Simulation summary

Task: estimate the rigid-ion Morse (force field) result for BaSrSnTiO$_6$ (Pmmm, orthorhombic) (remark: doubtful: the cell and its end members may not have kept one structure).
Answer: energy relative to the composition-weighted average of Ba$_2$SnTiO$_6$ and Sr$_2$SnTiO$_6$ in their P4/mmm forms 1.851 meV per atom